[r2SCAN+rVV10] Rb2PtSb (Cmcm), (310) surface: surface energy = 0.2 J/m2
[DFT-r2SCAN] Zr-Nb-Ni compound ZrNbNi6 (P-6m2): formation energy = -0.3 eV/atom
[DFT-r2SCAN] W-Al compound W5Al (Cmmm): shear modulus = 120 GPa, Young's modulus = 313 GPa
[DFT-r2SCAN] ScMg2Cu (I4/mmm): phonon-limited resistivity at 300 K along the best direction in r2SCAN, with any correction for spin-orbit coupling = 19.50 μΩ cm